- film of Pt3Au on a-ZrO2: r2SCAN with HSE06 band edges (remark: a learned potential made the glass; doubtful) Schottky barrier to the valence band 2.893 eV
- film of NbRu on a-Al2O3: r2SCAN with HSE06 band edges (remark: a learned potential made the glass; doubtful) Schottky barrier to the valence band 4.277 eV
- tetragonal AlInAs2 (100) [zincblende (110)] on rhombohedral Ba2NF (10-14): r2SCAN+rVV10 work of separation 0.84 J/m^2, smallest cross-interface atomic separation 2.17 angstrom, interfacial dipole energy 2.65 eV
- I-43d Bi4Ge3O12(100) on F-43m GaN(100): r2SCAN+rVV10 with HSE06 band edges valence band step from GaN to Bi4Ge3O12 0.36 eV
- fluorite-type NiSi2 (110) on monoclinic Lu2WO6 (001): r2SCAN+rVV10 (remark: this method failed a lab check: work of separation) work of separation 1.51 J/m^2
- film of crystalline WZrN2 on a-ZrO2: r2SCAN with HSE06 band edges (remark: a learned potential made the glass; doubtful) Schottky barrier to the valence band 3.771 eV
- interfacial Zn impurity occupying the Al, Ga or In site in the In0.5Al0.5As-on-In0.5Ga0.5As(001) heterostructure, 1.44×10¹⁴ atoms/cm²: r²SCAN energy for In-site substitution in the In0.5Ga0.5As interior with respect to the main interfacial site 0.01 eV, energy for Ga-site substitution in the In0.5Ga0.5As interior with respect to the main interfacial site -0.03 eV, E(Ga site, 8th atomic layer of In0.5Ga0.5As) − E(main interface site) -0.03 eV, relative energy for In-site substitution in the fourth In0.5Ga0.5As atomic layer (main interface site = 0) 0.04 eV, relative energy for Ga-site substitution in the fourth In0.5Ga0.5As atomic layer (main interface site = 0) 0.00 eV, E(In site, 2nd In0.5Ga0.5As atomic layer) − E(main interface site) 0.08 eV
- hexagonal Pr (0001) contact to tetragonal BaCu2O2 (100): r2SCAN+rVV10 with HSE06 band edges (remark: this method failed a lab check: a barrier's change between two metals on one substrate; 4f levels left out) Schottky barrier to the conduction band 0.15 eV, Schottky barrier to the valence band 2.44 eV
- cubic PtP2 (100) grown on tetragonal BaTiO3 (100): r2SCAN+rVV10 with HSE06 band edges valence band step from BaTiO3 to PtP2 2.44 eV, conduction band step from BaTiO3 to PtP2 0.92 eV
- cubic CdSe (100) grown on cubic GaSb (100), fit 2: r2SCAN+rVV10 (remark: this method missed its lab check) conduction band step from GaSb to CdSe -0.47 eV
- MoPt2Si3/3C-SiC (001): r²SCAN interface energy E_int 1.01 J/m^2
- a-Si0.7Mg0.3O1.7/GaN stack: r2SCAN with hybrid band edges (remark: a learned potential made the glass; this method failed a lab check: barrier for electrons) conduction band step from GaN to Si0.7Mg0.3O1.7 3.728 eV
- cubic Co2MnSi (111) on cubic V3Sb (111): r2SCAN+rVV10 work of separation 5.83 J/m^2, smallest cross-interface atomic separation 2.39 angstrom, work function of Co2MnSi minus that of V3Sb 0.11 eV
- Pt impurity at the Ni site of the NiSi(100)/Si(111) heterointerface, 1.3×10¹⁴ atoms/cm²: HSE (remark: an idealized interface; the same calculation in r2SCAN failed its lab check) electron barrier height 0.48 eV, valence-band Schottky barrier 0.67 eV
- ZnTe/InAs0.625P0.25Sb0.125 interface (substrate: GaSb(110)): HSE06+SOC (remark: this method failed a lab check: barrier for electrons) conduction band step from ZnTe to InAs0.625P0.25Sb0.125 -1.471 eV
- cubic InP (110) grown on zinc-blende AlSb (110): r2SCAN+rVV10 with dielectric-dependent hybrid r2SCAN band edges valence band step from AlSb to InP -0.70 eV
- film of crystalline Ru3Nb on a-HfO2: r2SCAN with HSE06 band edges (remark: a learned potential made the glass; doubtful) Schottky barrier to the valence band 3.647 eV
- P21 HfZrO4(001) [ferroelectric hafnia (100)] on Pnma Ca2Ge(001): r2SCAN+rVV10 with HSE06 band edges valence band step from Ca2Ge to HfZrO4 -4.88 eV, conduction band step from Ca2Ge to HfZrO4 0.15 eV
- cubic TiW (100) [bcc (100)] on cubic YPd3 (100): r2SCAN+rVV10 work of separation 4.43 J/m^2, smallest cross-interface atomic separation 2.52 angstrom, work function of TiW minus that of YPd3 -1.03 eV
- I-42d ZnGeP2(100) on Cmc21 SrBi2Ta2O9(100): r2SCAN+rVV10 with HSE06 band edges valence band step from SrBi2Ta2O9 to ZnGeP2 2.82 eV, conduction band step from SrBi2Ta2O9 to ZnGeP2 0.95 eV
- TiN/CdSe (0001): r²SCAN interface energy E_int 1.26 J/m^2
- chalcopyrite ZnSnSb2 (101) grown on tetragonal CdSnAs2 (101), fit 2: r2SCAN+rVV10 (remark: not checked against measurements) valence band step from CdSnAs2 to ZnSnSb2 0.61 eV, conduction band step from CdSnAs2 to ZnSnSb2 0.66 eV
- GaSb0.25P0.75/Ga0.375Al0.625As interface (substrate: AlAs0.3125P0.6875(001)): HSE06+SOC conduction band step from GaSb0.25P0.75 to Ga0.375Al0.625As -0.119 eV, valence band step from Ga0.375Al0.625As to GaSb0.25P0.75 0.406 eV, theoretical energy gap of GaSb0.25P0.75 1.463 eV, theoretical energy gap of Ga0.375Al0.625As 1.750 eV
- P-3m1 La2O2Se(0001) on C2/m MgMoO4(110): r2SCAN+rVV10 with HSE06 band edges valence band step from MgMoO4 to La2O2Se 2.48 eV, conduction band step from MgMoO4 to La2O2Se 0.62 eV